1. Ti3N2 (Immm, No. 71): the RPA on formation and cohesion (on r2SCAN's orbitals) E_coh (RPA) 6.18 eV atom⁻¹
2. B2 CoFe (Pm-3m, No. 221): the RPA on formation and cohesion (on r2SCAN's orbitals) E_coh (RPA) 4.34 eV atom⁻¹
3. Co3MnTaSc (R3m, No. 160): the RPA on formation and cohesion (on r2SCAN's orbitals) E_coh (RPA) 4.69 eV atom⁻¹
4. TlZr2AsTe2 (P-3m1): the RPA on formation and cohesion (on r2SCAN's orbitals) E_coh (RPA) 4.52 eV atom⁻¹
5. SnAl2InAu2 (P-4m2, No. 115): the RPA on formation and cohesion (on r2SCAN's orbitals) E_coh (RPA) 3.43 eV atom⁻¹
6. In3Pt2 (P-3m1, No. 164): the RPA on formation and cohesion (on r2SCAN's orbitals) E_coh (RPA) 4.24 eV atom⁻¹
7. ordered Hf0.5Ti0.5Rh (I4/mmm, No. 139): the RPA on formation and cohesion (on r2SCAN's orbitals) E_coh (RPA) 6.35 eV atom⁻¹